Calculated properties

DFT-r2SCAN gives trigonal Sb2SeS2 in P3m1 a magnetic moment per atom of 0.00 μB per atom.
DFT-r2SCAN predicts that MgV2O5(SO4) in P4/nmm has a heat of formation of -2.25 eV atom⁻¹.
AMSET (r²SCAN's bands fitted to HSE06's, with spin-orbit coupling) predicts that rhombohedral SnSe2 in R-3m (temperature: 300, bands: hse06, carriers: electrons, doping: 19) has a POP share of the total electron scattering rate at 300 K (pure crystal) of 85 %, a Fröhlich scattering rate for electrons in the pristine material at 300 K of 53.0 per ps and a S (AMSET, n_e = 10¹⁹ cm⁻³, T = 300 K) of -252 μV K⁻¹.
r²SCAN+rVV10 gives beta-SrBr2 a volumetric mass density of 4.14 g/cm^3, a decomposition energy ΔE_d (compound minus competing phases) of 19 meV per atom and a crystal binding energy relative to isolated atoms of 4.04 eV atom⁻¹. Experiment gives SrBr2 (P4/n) a density of 4.22 g/cm³ (288 to 298 K) and a cohesive energy of 3.83 eV per atom (heats of formation).
DFT-r2SCAN gives hexagonal Ti2Mo in P6/mmm a magnetic moment per atom of 0.00 μB per atom.
DFT-r2SCAN predicts that monoclinic Mg2PaN3 in C2/m has a magnetic moment per atom of 0.00 μB per atom.
r²SCAN+rVV10 gives tetragonal La2BeN2 in I4/mmm an atomic volume of 16.3 A^3/atom.
vdW-DF-cx gives trigonal La2O2Se in P-3m1 a computed band gap of 2.36 eV.